First-principles data

PET-OMat-S (machine-learned potential) gives cubic TiRuNiAl (F4̄3m, No. 216) (remark: without LO-TO splitting) a highest zone-center phonon of 314 cm⁻¹.